Calculated properties

Crystal; System; Functional; Remark; Bader effective charge of ruthenium in the ground state [e]; Final-state Bader charge of Ru, including the core-hole charge [e]
bare (0001)-oriented ruthenium surface; "surface Ru atom (bonded to 9 Ru, and to Sn of the adsorbate; level with the adsorbate-free surface's top heavy atom; one of 2 alike) beside intact adsorbed Sn(NMe2)4, adsorbate coverage of 0.99 per nm²"; r2SCAN on r2SCAN+rVV10 geometries; "partly dissociated, with a bond stretched by over 18%; at best metastable, as a reacted form is lower"; -0.14; -0.41